Simulation summary

| formula | space group | system | theory | remark | result |
|---|---|---|---|---|---|
| pristine Ru(0001) | - | butanal adsorbed, 1.01 nm² cell | transition-state theory on rev-vdW-DF2//r²SCAN+rVV10 | this method missed its lab check on desorption | Arrhenius activation energy of molecular desorption (250 °C) 1.35 eV; log10 of the rate constant of molecular desorption in s⁻¹ (150 °C) 2.2; log10 of the rate constant of molecular desorption in s⁻¹ (250 °C) 5.3; log10 of the rate constant of molecular desorption in s⁻¹ (350 °C) 7.4; log10 of the rate constant of molecular desorption in s⁻¹ (450 °C) 8.8 |
| amorphous phase of In-Ga-Zn-O with 1:3:6 cation stoichiometry | - | O atom (of a hydroxyl; neighbours Ga at 1.89 Å (which has 4 O), Zn at 2.00 Å (4 O); H at 0.969 Å; 0.97 Å from the defect) at interstitial H (charge +1; as a hydroxyl; nearest metals Ga at 2.4 Å, Zn at 2.4 Å, Ga at 2.6 Å, In at 2.9 Å and Ga at 3.1 Å) | r²SCAN | not checked against measurements; a learned potential made the glass; without the cell's charged background, about 0.2 eV higher per unit of positive charge; with the core hole its sign may differ | initial-state O 1s binding-energy shift (relative to its element's mean in the defect-free film) 0.85 eV; initial-state O 1s binding-energy shift (relative to the same atom without the defect) 1.72 eV |
| bare Al(111) | - | surface Al atom (bonded to 9 Al, and to Mo of the adsorbate; 0.1 Å below the adsorbate-free surface's top heavy atom; one of 3 alike) beside the adsorbed product of the step MoO2Cl2 → MoOCl2* + O*, coverage 0.91 per nm² | r²SCAN on r²SCAN+rVV10 geometries | the product may have lower forms | Bader charge of Al (ground state) 0.42 e; Bader charge of Al (with the core hole, counting its charge) -1.32 e; range of the initial-state Al 2p3/2 shifts over the like atoms (highest less lowest) 0.52 eV |
| initially bare Cu(110), after adsorbing 22.3 O per nm² | - | reaction O(g) → O(surface), 0.72 nm² cell | RPBE//r²SCAN+rVV10 | r2SCAN+rVV10 missed its lab check; a rebuilt layer, which a real surface needn't reach; r2SCAN+rVV10's magnetism here may be an artefact | mean reaction energy (from zero up to this coverage) -3.85 eV |
| the reaction cyclo[CH2CH2CH2CH2CH]* → cyclo[CH2CH2CH2CHCH]* + H* on Ir(111) | - | - | optB88-vdW//rev-vdW-DF2 | not checked against measurements | reaction energy (each species adsorbed separately) -0.37 eV |
| bare Si(100), with buckled dimers (p(2×2)) | - | reaction SiCl4 → SiCl3* + Cl* (dissociative adsorption), 1.18 nm² cell | r²SCAN+rVV10 | - | Si-Si distance at the transition state (a bond that the reaction forms) 2.41 Å; Cl-Si distance at the transition state (a bond that the reaction forms) 3.07 Å; Si-Cl distance at the transition state (a bond that the reaction breaks) 2.17 Å |
| bare Mo(110) surface | - | surface Mo atom (bonded to 10 Mo, and to C and Co of the adsorbate; 0.1 Å above the adsorbate-free surface's top heavy atom; one of 2 alike) beside intact adsorbed CoCp2, coverage 0.89 per nm² | r²SCAN ΔSCF on r²SCAN+rVV10 geometries | its lab check passed, but had no case like this; partly dissociated, with a bond stretched by over 18% | core-level Mo 3d5/2 binding energy (from the Fermi level, calibrated to one measured line) 227.89 eV; core-level Mo 3d5/2 binding-energy shift (relative to the substrate's own line) -0.01 eV; initial-state part of the Mo 3d5/2 shift (relative to the substrate's own line) 0.06 eV; final-state (screening) part of the Mo 3d5/2 shift (relative to the substrate's own line) -0.07 eV |
| 2×1-reconstructed Si0.5Ge0.5(100) surface, one F per dimer atom | - | etch step (*Ge)SiF3 + F(g) → *Ge• + SiF4(g) (F• breaking the last Si-Ge back bond, from the Si side; once the site has reacted with 2 F2), at a site where one Si atom starts bonded to F at 1.56, F at 1.59, F at 1.59, Ge at 2.36 Å, 1.22 nm² cell | rev-vdW-DF2//r²SCAN+rVV10 | r2SCAN+rVV10 missed its lab check on barriers; its electronic state is in doubt; no saddle was found; one random arrangement of the alloy; semilocal DFT tends to lower or remove radicals' barriers | overall barrier (largest rise from any state to a later one, desorption included) 0.41 eV |
| dissociation of adsorbed Ta(CH3NCH2) into adsorbed Ta and adsorbed CH3NCH2 on the Al-terminated Al3Ta(110) surface | - | - | harmonic transition-state theory on optB88-vdW//rev-vdW-DF2 | the same calculation in rev-vdW-DF2 missed its lab check on barriers | log10 of the forward rate constant in s⁻¹ (200 °C) -2.7; log10 of the forward rate constant in s⁻¹ (300 °C) 0.2; log10 of the forward rate constant in s⁻¹ (400 °C) 2.3; log10 of the backward rate constant in s⁻¹ (300 °C, per site at unit coverages) 9.7 |
| InAs (F-43m) at a substitutional Bi doping level of 2.8×10²⁰ cm⁻³ (As-site dopant fraction x = 1.56%) | - | periodic array of neutral dopants, at the undoped r2SCAN+rVV10 lattice, site symmetry -43m | r²SCAN | not checked against measurements | mean nearest-neighbor distance of Bi 2.817 Å; displacement of Bi from the lattice site 0.00 Å; mean nearest-neighbor distance of the replaced atom in the undoped host 2.634 Å |
| model 2 of an amorphous SiO2 film on amorphous InGaZnO4 | - | Si atom (bonded to 3 O at 1.64 to 1.67 Å and 1 Si at 2.49 Å; 1.5 Å from the defect's centre; 5.5 Å into the amorphous SiO2 from the interface) at an O vacancy (charge 0; 4.4 Å into the amorphous SiO2 from the interface) in a stack | PBEsol ΔSCF on HSE06 geometries | atoms' shifts narrowly missed their lab check; one small model of the interface; the frozen core made Si's shifts 12% too large in test molecules | core-level Si 2p binding-energy shift (relative to the mean line inside the amorphous SiO2 without the defect) -0.75 eV; initial-state part of the Si 2p shift (relative to the mean line inside the amorphous SiO2 without the defect) -0.15 eV; final-state (screening) part of the Si 2p shift (relative to the mean line inside the amorphous SiO2 without the defect) -0.60 eV |
| HfZrO4 | P21 | interstitial Si, an ordered alloy | HSE | - | distance from the Si atom to its nearest neighbour, O (charge +4) 1.75 Å; distance from the Si atom to its nearest neighbour, O (charge +2) 1.72 Å; distance from the Si atom to its nearest neighbour, O (charge 0) 1.71 Å; distance from the Si atom to its nearest neighbour, O (charge -2) 1.76 Å |
| Pd2Zn | Pnma | - | r²SCAN+rVV10//rev-vdW-DF2 | not checked against measurements; counts from a falsely ferromagnetic state of an element | formation energy -0.48 eV per atom |
| clean (100) surface of TiC | - | reaction BuSH → SBu* + H* (by S-H scission; BuSH = butanethiol), 1.21 nm² cell | RPBE//r²SCAN+rVV10 | r2SCAN+rVV10 missed its lab check on barriers | activation barrier (from the adsorbed state) 0.41 eV; transition-state energy (relative to the separated reactants) 0.51 eV |
| the reaction SiHI* → SiH* + I* on Si/Ti-terminated C54-TiSi2(131) (axes a < b < c) | - | - | harmonic transition-state theory on RPBE//rev-vdW-DF2 | - | log10 of the forward rate constant in s⁻¹ (200 °C) 12.2; log10 of the forward rate constant in s⁻¹ (300 °C) 12.3; log10 of the forward rate constant in s⁻¹ (400 °C) 12.3; log10 of the backward rate constant in s⁻¹ (300 °C, per site at unit coverages) 7.6 |
| gas-phase reaction LaCl2(NEt2) → LaCl2 + NEt2 | - | - | a collision-limit estimate on ωB97M-V//PBE0-D3(BJ) | not checked against measurements | log10 of an upper bound on the high-pressure rate constant in s⁻¹ (200 °C) -22.3; log10 of an upper bound on the high-pressure rate constant in s⁻¹ (300 °C) -15.1; log10 of an upper bound on the high-pressure rate constant in s⁻¹ (400 °C) -10.1 |
| an interstitial O2 molecule in amorphous In-Ga-Zn oxide (In:Ga:Zn = 2:1:1) | - | mean over sites beside voids | HSE06 (relaxed in HSE06) | a learned potential made the glass; not checked against measurements, and a related check on crystals missed | effective correlation energy U 0.13 eV |
| AlN(10-10), with one OH on each top Al and one H on each top N, after replacing 2.2 OH per nm² by F | - | 0.93 nm² cell | r²SCAN+rVV10 | from a provisional projection; the starting surface has a lower form | mean ICOHP of the intact back bonds to N before the modification (surface Al bonded to 1 F of the added atoms) -5.43 eV; mean ICOHP of the intact back bonds to N after the modification (surface Al bonded to 1 F of the added atoms) -5.49 eV |
| perovskite BaTiO3 | - | (001) film clamped to the lattice of SrVO3, space group P4mm | DFT-LDA | not checked against measurements | strain energy relative to the stress-free cell 204.8 meV per formula unit; mean in-plane stress (positive if tensile) -12.6 GPa; imposed biaxial strain (positive if tensile) -4.35 % |
| the reaction SiHF2* → SiHF* + F* on Si-terminated Mo3Si(110) | - | - | harmonic transition-state theory on optB88-vdW//rev-vdW-DF2 | the same calculation in rev-vdW-DF2 missed its lab check on barriers | log10 of the forward rate constant in s⁻¹ (200 °C) 7.3; log10 of the forward rate constant in s⁻¹ (300 °C) 8.2; log10 of the forward rate constant in s⁻¹ (400 °C) 8.8; log10 of the backward rate constant in s⁻¹ (300 °C, per site at unit coverages) 10.1 |
| amorphous In-Zn-O with In:Zn = 2:1 | - | O atom (bonded to 3 In and 1 Zn at 1.99 to 2.17 Å), defect-free, quenched sample 1 | r²SCAN | such values missed their lab check; a learned potential made the glass | quadrupole coupling C_Q of ¹⁷O 1.30 MHz; field-gradient asymmetry η 0.75 |
| hcp-Ti(0001)/fcc-Rh(111) heterointerface | - | listed from the bottom up, matched at 13:16 surface cells, strained by up to 0.8%, each crystal's close-packed rows turned from the last one's by 14° | r²SCAN | an idealized interface | interlayer spacing (between the lower Ti and the upper Rh) 2.10 Å; shortest Ti-Rh distance (between the lower Ti and the upper Rh) 2.29 Å |
| gas-phase dissociative ionization e⁻ + SiF3(OEt) → SiF3 + OEt⁺ (rearranged) + 2 e⁻ | - | - | B2GP-PLYP-D3(BJ)//ωB97X-D3(BJ) | not checked against measurements | thermochemical threshold energy at 0 K 11.67 eV |
| 2H-MoS2 | P63/mmc | interstitial boron (B_i) | r²SCAN+rVV10 | - | distance from the B atom to its nearest neighbour, S (charge +3) 1.97 Å; distance from the B atom to its nearest neighbour, S (charge +2) 1.92 Å; distance from the B atom to its nearest neighbour, S (charge -1) 1.71 Å; distance from the B atom to its nearest neighbour, S (charge -2) 1.72 Å |
| clean (100) surface of TiN | - | benzenethiol adsorbed, 1.16 nm² cell | transition-state theory on optB88-vdW//r²SCAN+rVV10 | not checked against measurements | Arrhenius activation energy of molecular desorption (250 °C) 1.09 eV; log10 of the rate constant of molecular desorption in s⁻¹ (150 °C) 4.5; log10 of the rate constant of molecular desorption in s⁻¹ (250 °C) 7.0; log10 of the rate constant of molecular desorption in s⁻¹ (350 °C) 8.6; log10 of the rate constant of molecular desorption in s⁻¹ (450 °C) 9.8 |
| hydroxylated α-cristobalite SiO2(101) (single silanols, 4.9 OH/nm²) | - | band of the antisymmetric Si-H stretch of SiH2 bonded to I and O (one mode per cell) at the reacting site after the step O-H* + SiH2I2 → O-SiH2I* + HI, 1.6 nm² cell | rev-vdW-DF2 | not checked against measurements; the product may have lower forms | infrared intensity (per cell, field normal to the surface) 10 km/mol |
| gaseous Ti(NH3) | - | name: amminetitanium | binary-encounter-Bethe (BEB) theory on Hartree-Fock orbitals with an ωB97M-V threshold | not checked against measurements; Hartree-Fock's electronic state may differ from DFT's | total electron-impact ionization cross section at 8 eV 3.26 Å²; total electron-impact ionization cross section at 10 eV 4.93 Å²; total electron-impact ionization cross section at 12 eV 6.10 Å²; total electron-impact ionization cross section at 15 eV 7.27 Å²; total electron-impact ionization cross section at 20 eV 8.46 Å²; total electron-impact ionization cross section at 30 eV 9.58 Å² |
| cleavage of hydrogen from surface-bound CH3NH2, with CH2NH2 and H both staying adsorbed, on RuAl(100) terminated by aluminum | - | - | RPBE//rev-vdW-DF2 | not checked against measurements; the program warned about an electronic state | reaction energy (each species adsorbed separately) 0.07 eV |
| Ga/Nb co-substituted Pca2₁ Hf0.5Zr0.5O2 (Ga on 12.5% of cation sites, Nb on 12.5% of cation sites) | - | stress-free, one quasi-random Hf12Zr12Ga4Nb4O64 cell, single domain, axis 1 the long one and 3 along the polarization as counted from fluorite | GGA-PBEsol | not checked against measurements; functionals disagree widely | piezoelectric constant d33,f of a clamped film (along c) -5.39 pm/V |
| gas-phase dissociation InMe2⁻ → InMe + CH3⁻ | - | - | ωB97M-V//ωB97X-D3(BJ) | not checked against measurements | dissociation energy at 0 K 2.29 eV |
| the transition state of the gas-phase oxygen transfer Ru(PhEt) + N2O → RuO(PhEt) + N2 | - | singlet path; PhEt: ethylbenzene | ωB97X-D3(BJ) | - | magnitude of the imaginary frequency 118 cm-1; Ru-N distance (shorter additional bond between the two reactants) 1.82 Å; Ru-N Mayer bond order (shorter additional bond between the two reactants) 1.23; Ru-N distance (longer additional bond between the two reactants) 2.74 Å; Ru-N Mayer bond order (longer additional bond between the two reactants) 0.19; total Hirshfeld charge on the first reactant's atoms 0.55 e |
| amorphous phase of In-Ga-Zn-O with 2:2:1 cation stoichiometry | - | In atom (bonded to 6 O; 3.35 Å from the defect) at interstitial H (charge -1; as H on metal; nearest metals In at 1.9 Å, In at 2.0 Å, Ga at 2.8 Å, Ga at 3.0 Å and In at 3.3 Å) | r²SCAN | such values missed their lab check, which had only other elements; a learned potential made the glass; usually not the lowest form at this charge | quadrupole coupling C_Q of ¹¹⁵In 117 MHz; field-gradient asymmetry η 0.75 |